Q: What does r2SCAN+rVV10 give for AlPSe2S2 (P1, No. 1)?
A: The main component V_zz of the EFG tensor at Al is 1.16 ×10²¹ V/m², the aluminum electric field gradient (EFG) asymmetry parameter is 0.03, the absolute value of the nuclear quadrupole coupling constant of aluminum is 4.13 MHz, the Al NQR frequency ν_NQR (highest line) is 1.24 MHz, the main component V_zz of the EFG tensor at P is 0.44 ×10²¹ V/m² and the phosphorus electric field gradient (EFG) asymmetry parameter is 0.86.

Q: What does DFT-r2SCAN give for MgMnPt2 (Cmmm, No. 65)?
A: The main component V_zz of the EFG tensor at Mg is -0.61 ×10²¹ V/m², the magnesium electric field gradient (EFG) asymmetry parameter is 0.50, the absolute value of the nuclear quadrupole coupling constant of magnesium is 2.96 MHz, the Mg NQR frequency ν_NQR (highest line) is 0.850 MHz, the main component V_zz of the EFG tensor at Mn is -2.17 ×10²¹ V/m² and the manganese electric field gradient (EFG) asymmetry parameter is 0.12.

Q: What does r2SCAN+rVV10 give for Ba2CdO2Br2 (C2/m, No. 12)?
A: The main component V_zz of the EFG tensor at Ba is 11.2 ×10²¹ V/m², the barium electric field gradient (EFG) asymmetry parameter is 0.54, the absolute value of the nuclear quadrupole coupling constant of barium is 63.7 MHz, the Ba NQR frequency ν_NQR (highest line) is 33.3 MHz, the main component V_zz of the EFG tensor at Cd is -34.8 ×10²¹ V/m² and the cadmium electric field gradient (EFG) asymmetry parameter is 0.06.

Q: What does r2SCAN+rVV10 give for Ca11InSb9 (Iba2)?
A: The main component V_zz of the EFG tensor at In is -6.91 ×10²¹ V/m², the indium electric field gradient (EFG) asymmetry parameter is 0.67, the absolute value of the nuclear quadrupole coupling constant of indium is 129 MHz and the In NQR frequency ν_NQR (highest line) is 20.7 MHz.